Computed values

LiBeBO3 (P-1) | DFT-r2SCAN | energy separation between the two highest valence bands 0.13 eV
Na3AlTe3 (P21/c) | r2SCAN+rVV10 | energy separation between the two highest valence bands 0.00 eV
CaMgOS (Pca2<sub>1</sub>, #29) | DFT-r2SCAN | energy separation between the two highest valence bands 0.00 eV
lead lanthanum bromide (PbLa<sub>2</sub>Br<sub>2</sub>) (P-3m1, #164) | r2SCAN+rVV10 | energy separation between the two highest valence bands 0.00 eV
C<sub>13</sub>H<sub>17</sub>N<sub>3</sub>O (P2<sub>1</sub>, #4) | r2SCAN+rVV10 | energy separation between the two highest valence bands 0.00 eV
GeNb2O6 (C2/c) | DFT-r2SCAN | energy separation between the two highest valence bands 0.72 eV
CaGeF<sub>6</sub> (R-3, #148) | DFT-r2SCAN | energy separation between the two highest valence bands 0.00 eV
barium palladium oxide (BaPdO<sub>3</sub>) (C2/m, #12) | DFT-r2SCAN | energy separation between the two highest valence bands 0.00 eV
NaTlSnBr6 (P-31c) | r2SCAN+rVV10 | energy separation between the two highest valence bands 0.26 eV
C<sub>8</sub>H<sub>10</sub>Li<sub>4</sub>O<sub>13</sub> (C222<sub>1</sub>, #20) | r2SCAN+rVV10 | energy separation between the two highest valence bands 0.00 eV
Sb<sub>2</sub>TeS<sub>2</sub> (R3m, #160) | r2SCAN+rVV10 | energy separation between the two highest valence bands 0.64 eV
Bi(BF<sub>4</sub>)<sub>3</sub> (P6<sub>3</sub>/m, #176) | DFT-r2SCAN | energy separation between the two highest valence bands 0.00 eV
BaCaZnP2 (Cmc21) | r2SCAN+rVV10 | energy separation between the two highest valence bands 0.42 eV
cesium palladium bromide (Cs<sub>2</sub>PdBr<sub>4</sub>) (P4/mmm, #123) | r2SCAN+rVV10 | energy separation between the two highest valence bands 0.00 eV
barium cerium magnesium sulfide (Ba<sub>3</sub>CeMgS<sub>6</sub>) (R-3c, #167) | r2SCAN+rVV10 | energy separation between the two highest valence bands 0.00 eV
Ba<sub>3</sub>Lu<sub>2</sub>O<sub>5</sub>Te (P4/mmm, #123) | DFT-r2SCAN | energy separation between the two highest valence bands 0.00 eV